Calculated properties

ZrCuAl in Imma / LDA (VWN) / electronic density of states near the Fermi level (within about 0.4 eV) 0.964 states/eV per atom
Pt4AuSn in P21/m / HSE06 hybrid DFT / electronic density of states near the Fermi level (within about 0.4 eV) 0.399 states/eV per atom
Sc5Zr3N8 in R-3m, P incorporated on the N sublattice (P_N) (next to 3 Sc and 3 Zr), 1 out of 16 / v2-sregTM / electronic density of states near the Fermi level (within about 0.4 eV) 0.209 states/eV per atom
InAu2SbBi2 in Cm / r2SCAN meta-GGA (remark: doubtful: it relaxed to a cell whose proportions differ from the given one's by over 8%) / electronic density of states near the Fermi level (within about 0.4 eV) 0.435 states/eV per atom / modulus of rigidity (Hill average) 5.51 GPa / isotropic Young's modulus in the Voigt–Reuss–Hill (VRH) scheme 16.09 GPa / isotropic Poisson ratio (VRH) 0.461 / longitudinal wave velocity of the polycrystalline aggregate 2.661 km/s / polycrystalline transverse sound velocity 0.718 km/s
MnRuCoGa in F-43m, Ge incorporated on the Ga sublattice (Ge_Ga), 1 out of 8 / r2SCAN meta-GGA (remark: doubtful) / electronic density of states near the Fermi level (within about 0.4 eV) 0.585 states/eV per atom / spin polarization near the Fermi level 65.72 % / cell spin magnetic moment 26.02 Bohr magnetons / largest local spin magnetic moment μ_spin 3.447 Bohr magnetons
Ti4NbAl5 in Cm, Pb incorporated on the Al sublattice (Pb_Al) (next to 6 Al, 2 Nb and 4 Ti), 1 out of 15 / DFT (PBEsol) / electronic density of states near the Fermi level (within about 0.4 eV) 0.753 states/eV per atom
SnSi7 in P21/m / LAK / electronic density of states near the Fermi level (within about 0.4 eV) 0.117 states/eV per atom
YZnRhGe2 in I-4m2 / r2SCAN meta-GGA / electronic density of states near the Fermi level (within about 0.4 eV) 0.393 states/eV per atom
Au12AgZn3 in P4/mmm, neutral Au-site vacancy (V_Au) (site 3 of 5), simulation box of 32 atoms / r2SCAN+SOC / electronic density of states near the Fermi level (within about 0.4 eV) 0.289 states/eV per atom
PtPd2Ni9 in P4/mmm / DFT (PBEsol) / electronic density of states near the Fermi level (within about 0.4 eV) 1.490 states/eV per atom / spin polarization near the Fermi level -59.23 % / largest local spin magnetic moment μ_spin 0.730 Bohr magnetons
Zr3V2C5 in C2/m, Ge incorporated on the C sublattice (Ge_C) (next to 3 V and 3 Zr), 1 out of 15 / DFT (PBEsol) / electronic density of states near the Fermi level (within about 0.4 eV) 0.330 states/eV per atom
Zr3Te2 in I4/mmm, I incorporated on the Te sublattice (I_Te), 1 out of 10 / r2SCAN+D3(BJ) / electronic density of states near the Fermi level (within about 0.4 eV) 0.572 states/eV per atom
AuIn in P63/mmc, Pb substituting for In, 1 in 16 / DFT (PBEsol) / electronic density of states near the Fermi level (within about 0.4 eV) 0.384 states/eV per atom
MoIr2 in Pnma / r2SCAN+SOC / electronic density of states near the Fermi level (within about 0.4 eV) 0.513 states/eV per atom
La2Rh3Ge in P63/mmc, neutral Rh vacancy, 36-atom cell / HSE06 hybrid DFT / electronic density of states near the Fermi level (within about 0.4 eV) 0.522 states/eV per atom
tetragonal CsO2, neutral N interstitial (N_i), simulation box of 24 atoms / DFT-LDA / electronic density of states near the Fermi level (within about 0.4 eV) 1.222 states/eV per atom
Sc8C3Se3O in R-3m, B incorporated on the C sublattice (B_C), 1 out of 6 / HISS / electronic density of states near the Fermi level (within about 0.4 eV) 0.248 states/eV per atom
Y4SnTe4 in C2/m / v2-sregTM / electronic density of states near the Fermi level (within about 0.4 eV) 0.135 states/eV per atom
Ga2NAs in R3m, S incorporated on the N sublattice (S_N), 1 out of 7 / r2SCAN meta-GGA / electronic density of states near the Fermi level (within about 0.4 eV) 0.098 states/eV per atom
Ba5Ag2Sn in Fmmm, neutral native Ag interstitial (Ag_i), simulation box of 32 atoms / DFT (PBEsol) / electronic density of states near the Fermi level (within about 0.4 eV) 0.911 states/eV per atom
Sr2HfAlO6 in Fm-3m / r2SCAN+D3(BJ) / electronic density of states near the Fermi level (within about 0.4 eV) 0.503 states/eV per atom
Pd2CuAl in I4/mmm, Fe incorporated on the Pd sublattice (Fe_Pd), Fe doping level: 25% / LDA (VWN) / electronic density of states near the Fermi level (within about 0.4 eV) 0.582 states/eV per atom / spin polarization near the Fermi level -53.48 % / cell spin magnetic moment 1.962 Bohr magnetons / largest local spin magnetic moment μ_spin 2.070 Bohr magnetons
Hf3ZrN2 in P-3m1 / DFT-LDA / electronic density of states near the Fermi level (within about 0.4 eV) 0.696 states/eV per atom
In6CN2 in P-1 / OFR2 / electronic density of states near the Fermi level (within about 0.4 eV) 0.232 states/eV per atom